Simulation summary

Q: What does rev-vdW-DF2//r2SCAN+rVV10 give for the removal of one surface atom as TiBr4(g) on initially bare (110)-oriented rutile TiO2 after replacement of 2.6 × 10¹⁴ O atoms/cm² with 2 Br per atom removed (lateral cell area of 1.15 nm²) (remark: not checked against measurements; a rebuilt layer, which a real surface needn't reach; an upper bound; sensitive to the slab's thickness)?
A: The energy cost of removal at the easiest site found, with any ligands abstracted from the surface is 3.40 eV.

Task: estimate the RPBE//r2SCAN+rVV10 result for the removal of one surface atom as ZnCl2(g) on hydroxylated wurtzite ZnO(0001) (5.6 bridging OH nm⁻²) after Cl substitution of 3.7 OH nm⁻² (lateral cell area of 1.08 nm²) (remark: not checked against measurements; an upper bound; the polar slab has an unscreened field).
Answer: energy cost of removal at the easiest site found, with any ligands abstracted from the surface 2.34 eV

Q: What does rev-vdW-DF2//r2SCAN+rVV10 give for the removal of one surface atom as AlCl3(g) on surface obtained from clean α-Al2O3(0001) by exchanging 7.3 O/nm² for 2 Cl apiece (lateral cell area of 1.37 nm²) (remark: not checked against measurements; a rebuilt layer, which a real surface needn't reach; an upper bound)?
A: The energy cost of removal at the easiest site found, with any ligands abstracted from the surface is 1.24 eV.

Q: What does rev-vdW-DF2//r2SCAN+rVV10 give for the removal of one surface atom as SiH2(g) on originally adsorbate-free Si(111) in the (2×2) adatom/rest-atom reconstruction, with 11.7 H nm⁻² added by adsorption (lateral cell area of 1.53 nm²) (remark: not checked against measurements; a rebuilt layer, which a real surface needn't reach; an upper bound)?
A: The energy cost of removal at the easiest site found, with any ligands abstracted from the surface is 2.78 eV.